| Formula | Space group | Method | Formation energy per atom [eV/atom] |
|---|---|---|---|
| Zn3InGaN4 | Cmc21 | r2SCAN | -0.15 |
| Ni$_{3}$Ga$_{2}$Ge | C2/m | r2SCAN | -0.31 |